{"compound": "monoclinic HfO₂", "space_group": "#14", "system": "sodium atom occupying a hafnium lattice site, charge -2, spin 1/2, about C1 symmetry, nucleus: Hf with 7 O at 1.98 to 2.28 Å, 4.68 Å from the atom with the most spin", "method": "PBEsol on HSE06 geometries", "remark": "this charge is never the stable one; the isotropic part lacks core polarization", "isotropic hyperfine coupling constant of ¹⁷⁷Hf [MHz]": 3.05, "dipolar ¹⁷⁷Hf hyperfine coupling constant T (A∥ = a_iso + 2T) [MHz]": 0.51}